First-principles data

SnGeSi<sub>2</sub>O<sub>8</sub> (P3)
functional: SevenNet-l3i5 (machine-learned potential)
remark: doubtful: the cell and its end members may not have kept one structure
energy of mixing from GeSiO4 and SnSiO4 in the P321 structure: -6.401 meV/atom